## monoclinic TbHo2TmN4 (P2/m)
HSE results
remark: 4f levels left out
calculated least direct gap: 0.89 eV